DFT results

Co₂PdSn₄ [R3̄m], +2.25% equibiaxial strain in (0001) / AM05 / near-Fermi-level density of states (DOS, window half-width ≈ 0.2 eV): 0.685 states/eV per atom
MnFeB2 [Amm2], +1.5% biaxial strain in the (001) plane / hybrid DFT (HSE06) / near-Fermi-level density of states (DOS, window half-width ≈ 0.2 eV): 0.220 states/eV per atom / spin polarization near the Fermi level: -12.46 % / largest single-site spin moment (m_max): 3.133 μ_B / energy difference ΔE with respect to the unstrained lattice: 5.477 meV per atom / average in-plane stress (σ_xx + σ_yy)/2 (tensile > 0): 6.668 GPa
ScLaNi₄ [F4̄3m] / vdW-DF2 / near-Fermi-level density of states (DOS, window half-width ≈ 0.2 eV): 0.541 states/eV per atom
Y₅SbP₄ [Immm], applied [010]–[001] shear of +6.75% / rev-vdW-DF2 / near-Fermi-level density of states (DOS, window half-width ≈ 0.2 eV): 0.137 states/eV per atom
RuPt [P4/mmm], applied [100]–[001] shear of +3.6% / DFT-LDA / near-Fermi-level density of states (DOS, window half-width ≈ 0.2 eV): 1.306 states/eV per atom / average v_F: 4.933 10⁵ m/s / energy difference ΔE with respect to the unstrained lattice: 13.48 meV per atom / σ_shear: 8.434 GPa
Hf2Ge [I4/mcm], +1% uniaxial strain along [110] / r2SCAN+SOC / near-Fermi-level density of states (DOS, window half-width ≈ 0.2 eV): 0.320 states/eV per atom / energy difference ΔE with respect to the unstrained lattice: 1.325 meV per atom / uniaxial stress (tension positive): 2.195 GPa
CaNiBN [P4/nmm] / DFT-LDA / near-Fermi-level density of states (DOS, window half-width ≈ 0.2 eV): 0.144 states/eV per atom
ZnCu₄S₄Te [I4̄] / vdW-DF-cx / near-Fermi-level density of states (DOS, window half-width ≈ 0.2 eV): 0.672 states/eV per atom
TiCo₂Ga [Fm3̄m] / hybrid DFT (HSE06) (remark: doubtful) / near-Fermi-level density of states (DOS, window half-width ≈ 0.2 eV): 0.353 states/eV per atom / spin polarization near the Fermi level: 8.70 % / largest single-site spin moment (m_max): 1.154 μ_B
Sn2ZrSe6 [R-3], -3.6% biaxial strain in the (0001) plane, other dimensions held / rVV10 / near-Fermi-level density of states (DOS, window half-width ≈ 0.2 eV): 0.265 states/eV per atom / energy difference ΔE with respect to the unstrained lattice: 25.36 meV per atom / average in-plane stress (σ_xx + σ_yy)/2 (tensile > 0): -4.573 GPa
PtCoO2 [R-3m] / SCAN (remark: doubtful: the average over energy may be far from the value at the Fermi level itself, and can even change the other way) / near-Fermi-level density of states (DOS, window half-width ≈ 0.2 eV): 0.128 states/eV per atom
LaCoP [I4₁md], -1.6% equibiaxial strain in (001) / BEEF-vdW / near-Fermi-level density of states (DOS, window half-width ≈ 0.2 eV): 0.952 states/eV per atom / energy difference ΔE with respect to the unstrained lattice: 5.451 meV per atom / average in-plane stress (σ_xx + σ_yy)/2 (tensile > 0): -2.944 GPa
Si₂GeSn [P3m1], -3% equibiaxial strain in (101̄0) / DFT (PBEsol) / near-Fermi-level density of states (DOS, window half-width ≈ 0.2 eV): 0.166 states/eV per atom / average v_F: 4.574 10⁵ m/s / energy difference ΔE with respect to the unstrained lattice: 19.79 meV per atom / average in-plane stress (σ_xx + σ_yy)/2 (tensile > 0): -4.486 GPa
SrRh₂B₂N [I4/mmm] / HSEsol / near-Fermi-level density of states (DOS, window half-width ≈ 0.2 eV): 0.136 states/eV per atom / arithmetic mean of the Voigt and Reuss shear moduli: 76.58 GPa / modulus of elasticity (Hill average): 203.9 GPa / elastic constant C11: 254.0 GPa / elastic constant C12: 202.2 GPa / elastic constant C13: 133.1 GPa
ZrTa₂MoB₄ [Pmm2] / rev-vdW-DF2 / near-Fermi-level density of states (DOS, window half-width ≈ 0.2 eV): 0.214 states/eV per atom
Y₄ZnGa₃ [P4/mmm] / DFT (PBEsol) / near-Fermi-level density of states (DOS, window half-width ≈ 0.2 eV): 0.533 states/eV per atom / arithmetic mean of the Voigt and Reuss shear moduli: 40.60 GPa / modulus of elasticity (Hill average): 102.5 GPa / elastic constant C11: 139.9 GPa / elastic constant C12: 18.21 GPa / elastic constant C13: 56.58 GPa